WSe2 (0001) with a CoSn (0001) overlayer was studied in r2SCAN+rVV10 (remark: this method failed a lab check: work of separation), where its work of separation (WoS) equals 0.506 J m-2. Within r2SCAN+rVV10, DyNiSb (110) with a GaSb (110) overlayer is found to have a work of separation (WoS) of 1.89 J m-2, a shortest distance across the interface of 2.64 Å and an interface dipole barrier of 0.556 eV. Within r2SCAN+rVV10, P-3m1 SrMg2As2(10-11) on P-3m1 SrZn2As2(10-11) is found to have a work of separation (WoS) of 1.25 J m-2, a shortest distance across the interface of 2.60 Å and an interface dipole barrier of -0.711 eV. Within r2SCAN+rVV10, MoB2 (01-12) with a tetragonal MoO2 (100) overlayer, coincidence cell 2 is found to have a work of separation (WoS) of 1.96 J m-2, a shortest distance across the interface of 1.43 Å and a ΔΦ (film relative to the substrate) of 1.99 eV. Within r2SCAN+rVV10, P63mc GaN(10-10) on Pnnm RuAs2(001), fit 2 is found to have a work of separation (WoS) of 2.12 J m-2, a shortest distance across the interface of 1.98 Å and an interface dipole barrier of -0.254 eV. a film of Pd (001) on Sr-terminated orthorhombic perovskite-type SrSnO3 (010) was studied in r2SCAN+rVV10 (remark: this method failed a lab check: a work of adhesion's change between two substrates), where its interfacial cleavage energy equals 1.14 J m-2, its work of adhesion (limited to the metal's work of cohesion) equals 1.14 J m-2 and its Young–Dupré contact angle equals 117 deg. HgCdTe2 (001) [zincblende (100)] with a hexagonal CdS (10-10) overlayer was studied in r2SCAN+rVV10, where its work of separation (WoS) equals 0.372 J m-2, its shortest distance across the interface equals 2.68 Å and its interface dipole barrier equals 0.660 eV. P63/mmc Er(0001) on P63/m Ba4Ta2O9(0001) was studied in r2SCAN+rVV10 (remark: this method failed a lab check: work of separation), where its work of separation (WoS) equals 1.04 J m-2. Within r2SCAN+rVV10, Ir(111) on SiO2(0001) (quartz structure) (remark: this method failed a lab check: a work of adhesion's change between two substrates) is found to have an interfacial cleavage energy of 0.370 J m-2, a work of adhesion (limited to the metal's work of cohesion) of 0.368 J m-2 and a Young–Dupré contact angle of 151 deg. P42/ncm AuI(001) on Pca21 ZrO2(110) was studied in r2SCAN+rVV10, where its work of separation (WoS) equals 0.377 J m-2, its shortest distance across the interface equals 2.99 Å and its interface dipole barrier equals -0.246 eV. Within r2SCAN+rVV10, Cs2O (10-14) with a BiOI (001) overlayer is found to have a work of separation (WoS) of 0.461 J m-2, a shortest distance across the interface of 3.71 Å and an interface dipole barrier of 2.57 eV. Within r2SCAN+rVV10, CoPt (001) with a TiRu (100) overlayer, coincidence cell 2 is found to have a work of separation (WoS) of 5.28 J m-2, a shortest distance across the interface of 2.53 Å and a ΔΦ (film relative to the substrate) of -0.994 eV. Within r2SCAN+rVV10, Pnma SrCaGe(001) on R-3c Al2O3(11-23), fit 3 is found to have a work of separation (WoS) of 1.85 J m-2, a shortest distance across the interface of 2.36 Å and an interface dipole barrier of 0.0415 eV. Within r2SCAN+rVV10, MgAu (110) with a RuO2 (110) overlayer is found to have a work of separation (WoS) of 2.48 J m-2, a shortest distance across the interface of 2.00 Å and a ΔΦ (film relative to the substrate) of 1.31 eV. Within r2SCAN+rVV10, TlAlF4 (001) with a CaWO4 (001) overlayer is found to have a work of separation (WoS) of 0.200 J m-2, a shortest distance across the interface of 3.16 Å and an interface dipole barrier of 0.452 eV. P63mc ZnS(0001)A [4H polytype] on R-3m Sb2Te3(0001) was studied in r2SCAN+rVV10, where its work of separation (WoS) equals 0.326 J m-2, its shortest distance across the interface equals 2.55 Å and its interface dipole barrier equals 0.233 eV. Within r2SCAN+rVV10, IrO2 (100) with a VIr3 (110) overlayer is found to have a work of separation (WoS) of 3.69 J m-2, a shortest distance across the interface of 1.80 Å and a ΔΦ (film relative to the substrate) of -1.85 eV. BP (111)A with a RbLaO2 (0001) overlayer, coincidence cell 3 was studied in r2SCAN+rVV10, where its work of separation (WoS) equals 0.295 J m-2 and its shortest distance across the interface equals 3.48 Å. Within r2SCAN+rVV10, Ta3N5 (001) with a HfSe3 (001) overlayer is found to have a work of separation (WoS) of 0.510 J m-2, a shortest distance across the interface of 2.94 Å and an interface dipole barrier of -0.487 eV. Within r2SCAN+rVV10, Si2N2O (110) with a Sr3SiO5 (110) overlayer is found to have a work of separation (WoS) of 1.87 J m-2, a shortest distance across the interface of 1.60 Å and an interface dipole barrier of -2.75 eV. Within r2SCAN+rVV10, Cu3Al (021) with a Ti3AlC (100) overlayer is found to have a work of separation (WoS) of 3.05 J m-2, a shortest distance across the interface of 2.35 Å and a ΔΦ (film relative to the substrate) of -0.943 eV. Pm-3m PrMg(100) on Fm-3m Cu(100) was studied in r2SCAN+rVV10, where its work of separation (WoS) equals 2.33 J m-2, its shortest distance across the interface equals 2.78 Å and its ΔΦ (film relative to the substrate) equals -1.99 eV. Within r2SCAN+rVV10, a film of Ir (111) on orthorhombic perovskite-type NaTaO3 (001) (remark: this method failed a lab check: a work of adhesion's change between two substrates) is found to have an interfacial cleavage energy of 1.02 J m-2, a work of adhesion (limited to the metal's work of cohesion) of 1.02 J m-2 and a Young–Dupré contact angle of 131 deg. Within r2SCAN+rVV10, CuGaSe2 (103) with a BaMg2P2 (10-11) overlayer is found to have a work of separation (WoS) of 0.727 J m-2, a shortest distance across the interface of 2.22 Å and an interface dipole barrier of -1.59 eV. Within r2SCAN+rVV10, XeF2 (101) with a FeRh (110) overlayer (remark: this method failed a lab check: work of separation) is found to have a work of separation (WoS) of 2.56 J m-2. Within r2SCAN+rVV10, MgSc2S4 (110) with a CuAlSe2 (110) overlayer is found to have a work of separation (WoS) of 0.620 J m-2, a shortest distance across the interface of 2.30 Å and an interface dipole barrier of 0.835 eV. P4/nmm SrTiN2(001) on R-3m RbLaS2(10-14) was studied in r2SCAN+rVV10, where its work of separation (WoS) equals 0.588 J m-2, its shortest distance across the interface equals 2.65 Å and its interface dipole barrier equals -0.787 eV. Within r2SCAN+rVV10, Bi2Al4O9 (100) with a TaC (100) overlayer, coincidence cell 2 (remark: this method failed a lab check: work of separation) is found to have a work of separation (WoS) of 0.258 J m-2. IrGe (011) with a NbB (111) overlayer was studied in r2SCAN+rVV10, where its work of separation (WoS) equals 3.58 J m-2, its shortest distance across the interface equals 2.23 Å and its ΔΦ (film relative to the substrate) equals -0.591 eV. Mg (0001) with a Co2FeGa (111) overlayer was studied in r2SCAN+rVV10, where its work of separation (WoS) equals 2.72 J m-2, its shortest distance across the interface equals 2.47 Å and its ΔΦ (film relative to the substrate) equals 0.609 eV. Within r2SCAN+rVV10, SrCO3 (100) with a Nb2O5 (100) overlayer is found to have a work of separation (WoS) of 1.21 J m-2, a shortest distance across the interface of 2.25 Å and an interface dipole barrier of 0.870 eV. Ibam Ba2ZnAs2(110) on C2/c GdNbO4(22-1), fit 2 was studied in r2SCAN+rVV10, where its work of separation (WoS) equals 0.720 J m-2, its shortest distance across the interface equals 2.64 Å and its interface dipole barrier equals -1.14 eV.